{"formula": "WTiC₂", "sg": "P6̄m2", "xc": "PBEsol", "ρλ figure of merit for basal-plane transport [10⁻¹⁶ Ω m²]": 10.16, "ρλ along the c-axis [10⁻¹⁶ Ω m²]": 11.87}